We ran DFT (r2SCAN) on the strontium indium germanide SrIn2Ge (P21/m) and found that its reflectance at 450 nm is 54 %, its reflectance at 550 nm is 58 %, its reflectance at 633 nm is 60 % and its reflectance at 650 nm is 60 %.
We ran DFT (r2SCAN) on SrScPd (P4/nmm) and found that its reflectance at 450 nm is 37 %, its reflectance at 550 nm is 51 %, its reflectance at 633 nm is 61 % and its reflectance at 650 nm is 60 %.
We ran DFT (r2SCAN) on Mn2NbGa (P4/mmm) and found that its reflectance at 450 nm is 53 %, its reflectance at 550 nm is 51 %, its reflectance at 633 nm is 55 % and its reflectance at 650 nm is 56 %.
When the Sc-Mg-Cd compound ScMgCd2 (Fm-3m) is calculated with DFT (r2SCAN), the reflectance at 450 nm is 50 %, the reflectance at 550 nm is 39 %, the reflectance at 633 nm is 47 % and the reflectance at 650 nm is 48 %.
We ran r²SCAN+rVV10 on the Hf-Bi compound HfBi (Pmmn) and found that its reflectance at 450 nm is 46 %, its reflectance at 550 nm is 47 %, its reflectance at 633 nm is 46 % and its reflectance at 650 nm is 46 %.
We ran DFT (r2SCAN) on the scandium zinc gallium oxide Sc4ZnGaO (Cmcm) and found that its reflectance at 450 nm is 48 %, its reflectance at 550 nm is 49 %, its reflectance at 633 nm is 53 % and its reflectance at 650 nm is 52 %.
When the La-Sc-Zn compound LaScZn (P4/nmm) is calculated with DFT (r2SCAN), the reflectance at 450 nm is 59 %, the reflectance at 550 nm is 59 %, the reflectance at 633 nm is 58 % and the reflectance at 650 nm is 58 %.
When the Pt-In-Bi compound PtInBi (F-43m) is calculated with DFT (r2SCAN), the reflectance at 450 nm is 55 %, the reflectance at 550 nm is 59 %, the reflectance at 633 nm is 57 % and the reflectance at 650 nm is 57 %.
When the hafnium titanium tin carbide HfTi3Sn2C2 (P3m1) is calculated with DFT (r2SCAN), the reflectance at 450 nm is 48 %, the reflectance at 550 nm is 47 %, the reflectance at 633 nm is 47 % and the reflectance at 650 nm is 47 %.
We ran DFT (r2SCAN) on the Cu-Al compound Cu7Al (Fm-3m) and found that its reflectance at 450 nm is 54 %, its reflectance at 550 nm is 65 %, its reflectance at 633 nm is 77 % and its reflectance at 650 nm is 80 %.
When the yttrium tantalum rhodium germanide Y2TaRh4Ge3 (P-4m2) is calculated with DFT (r2SCAN), the reflectance at 450 nm is 45 %, the reflectance at 550 nm is 45 %, the reflectance at 633 nm is 49 % and the reflectance at 650 nm is 49 %.
We ran DFT (r2SCAN) on the Sr-Cu-Sn compound SrCu6Sn2 (P4/mmm) and found that its reflectance at 450 nm is 54 %, its reflectance at 550 nm is 63 %, its reflectance at 633 nm is 63 % and its reflectance at 650 nm is 64 %.
We ran DFT (r2SCAN) on the Ba-Pd-Sn compound BaPd4Sn2 (I4/mcm) and found that its reflectance at 450 nm is 36 %, its reflectance at 550 nm is 46 %, its reflectance at 633 nm is 56 % and its reflectance at 650 nm is 57 %.
When CaCu6Au6 (Immm) is calculated with DFT (r2SCAN), the reflectance at 450 nm is 53 %, the reflectance at 550 nm is 61 %, the reflectance at 633 nm is 71 % and the reflectance at 650 nm is 73 %.
When the calcium hafnium nitride CaHf5N6 (C2/m) is calculated with DFT (r2SCAN), the reflectance at 450 nm is 50 %, the reflectance at 550 nm is 85 %, the reflectance at 633 nm is 89 % and the reflectance at 650 nm is 90 %.
When MgNbRh2 (I4/mmm) is calculated with DFT (r2SCAN), the reflectance at 450 nm is 54 %, the reflectance at 550 nm is 51 %, the reflectance at 633 nm is 52 % and the reflectance at 650 nm is 53 %.
When Ta5GeSi2 (I4/mcm) is calculated with DFT (r2SCAN), the reflectance at 450 nm is 46 %, the reflectance at 550 nm is 51 %, the reflectance at 633 nm is 53 % and the reflectance at 650 nm is 53 %.
We ran DFT (r2SCAN) on the Zr-Ti-Zn compound Zr3Ti2Zn3 (Immm) and found that its reflectance at 450 nm is 54 %, its reflectance at 550 nm is 52 %, its reflectance at 633 nm is 53 % and its reflectance at 650 nm is 53 %.
We ran DFT (r2SCAN) on RhZn3 (Pmmn) and found that its reflectance at 450 nm is 51 %, its reflectance at 550 nm is 55 %, its reflectance at 633 nm is 57 % and its reflectance at 650 nm is 57 %.
We ran DFT (r2SCAN) on the tungsten nickel boride W2NiB2 (Immm) and found that its reflectance at 450 nm is 49 %, its reflectance at 550 nm is 54 %, its reflectance at 633 nm is 52 % and its reflectance at 650 nm is 52 %.
We ran DFT (r2SCAN) on the europium nickel silicide EuNi2Si2 (I4/mmm) and found that its reflectance at 450 nm is 34 %, its reflectance at 550 nm is 40 %, its reflectance at 633 nm is 48 % and its reflectance at 650 nm is 51 %.
We ran DFT (r2SCAN) on Ni3Zn2Ge (Cmmm) and found that its reflectance at 450 nm is 39 %, its reflectance at 550 nm is 47 %, its reflectance at 633 nm is 52 % and its reflectance at 650 nm is 53 %.
When Zr4InSnN2 (P-6m2) is calculated with DFT (r2SCAN), the reflectance at 450 nm is 55 %, the reflectance at 550 nm is 53 %, the reflectance at 633 nm is 53 % and the reflectance at 650 nm is 53 %.
We ran DFT (r2SCAN) on the tantalum carbide Ta4C3 (C2/m) and found that its reflectance at 450 nm is 47 %, its reflectance at 550 nm is 52 %, its reflectance at 633 nm is 55 % and its reflectance at 650 nm is 54 %.